Compound  Symmetry  System  Functional  Result
InPd2Ga  Cmcm  -  DFT (r2SCAN)  density of states within about 0.2 eV of the Fermi energy 0.311 states/eV per atom
HfSeH₂  Pmn2₁, orthorhombic  -  DFT (LDA)  density of states within about 0.2 eV of the Fermi energy 0.008 states/eV per atom
LaYMn₂Ru₂P₄  C222, orthorhombic  -  vdW-DF3-opt2  density of states within about 0.2 eV of the Fermi energy 0.560 states/eV per atom
CuNi2Co3  P4/mmm  -  vdW-DF-cx  density of states within about 0.2 eV of the Fermi energy 1.123 states/eV per atom; spin polarization around the Fermi energy -72.63 %; largest local magnetic moment (spin contribution) 1.651 Bohr magnetons
Au₃Ag₂In  P-6m2, hexagonal  -  HSE12s  density of states within about 0.2 eV of the Fermi energy 0.227 states/eV per atom
Ti₃MoIr₂  Cmmm, orthorhombic  -0.5% biaxial strain in the (001) plane  hybrid DFT (HSE06)  density of states within about 0.2 eV of the Fermi energy 0.208 states/eV per atom; strain energy E_s 1.178 meV per atom; mean in-plane stress σ_∥ (positive = tensile) -2.512 GPa
Ca₂La₄Sn₂CN  I4/mmm, tetragonal  -  MS0  density of states within about 0.2 eV of the Fermi energy 0.311 states/eV per atom
LuCo₂Ge₂  I4/mmm, tetragonal  -3% uniaxial strain along [001]  DFT (LDA)  density of states within about 0.2 eV of the Fermi energy 0.724 states/eV per atom; strain energy E_s 6.811 meV per atom; σ_uniaxial (tensile > 0) -4.771 GPa
YGe₂  I4/mmm, tetragonal  -  DFT (r2SCAN)  density of states within about 0.2 eV of the Fermi energy 0.325 states/eV per atom; average v_F 8.459 10⁵ m/s
MnRh2Al3  P4/mmm  -  DFT (LDA)  density of states within about 0.2 eV of the Fermi energy 0.484 states/eV per atom; spin polarization around the Fermi energy -65.66 %; largest local magnetic moment (spin contribution) 1.454 Bohr magnetons
ZnCuAl  Ama2, orthorhombic  on the lattice of AuCuAl  WC  density of states within about 0.2 eV of the Fermi energy 0.213 states/eV per atom
ScZr₄Cu  P4/mmm, tetragonal  -  HSE03  density of states within about 0.2 eV of the Fermi energy 1.073 states/eV per atom
TaIr₄Al₅  P4/mmm, tetragonal  -  DFT (PBEsol)  density of states within about 0.2 eV of the Fermi energy 0.242 states/eV per atom; isotropic shear modulus μ (Hill approximation) 119.9 GPa; isotropic Young's modulus in the Voigt–Reuss–Hill (VRH) scheme 304.9 GPa; C11 398.4 GPa; C12 132.8 GPa; C13 159.0 GPa
BaCuSi  P-6m2, hexagonal  -  DFT (r2SCAN)  density of states within about 0.2 eV of the Fermi energy 0.718 states/eV per atom; average v_F 3.968 10⁵ m/s; directionally averaged bare plasma frequency 4.304 eV; ω_p (basal plane) 5.187 eV; ω_p ∥ c 1.327 eV; direction-averaged resistivity scaling figure of merit (ρ_0λ) 17.13 10⁻¹⁶ Ω m²
MoGeO₂  C2/m, monoclinic  -3% biaxial strain in the (010) plane  TPSS  density of states within about 0.2 eV of the Fermi energy 0.341 states/eV per atom; average v_F 6.153 10⁵ m/s
WOBr₃  C2/m, monoclinic  +1% uniaxial strain along [100]  vdW-DF-cx  density of states within about 0.2 eV of the Fermi energy 0.984 states/eV per atom; strain energy E_s 0.190 meV per atom; σ_uniaxial (tensile > 0) 0.191 GPa